Computed values

When USc6C6 in #148 is calculated with r2SCAN, the mass per unit volume is 5.35 g/cm^3, the signed distance to the hull of all other phases (positive above) is 191 meV atom⁻¹ and the atomization energy per atom is 6.21 eV per atom. When Bi2GeTe4 in #166 is calculated with r2SCAN+rVV10, the net spin moment is 0.00 μB per atom. We ran r2SCAN+rVV10 on BiMgSbO6 in P-421m and found that its mass per unit volume is 7.03 g/cm^3, its signed distance to the hull of all other phases (positive above) is 14 meV atom⁻¹ and its atomization energy per atom is 4.43 eV per atom. We ran r2SCAN on TaReIr2 in Pmm2 and found that its mean formation energy of a set of vacancies is 2.60 eV.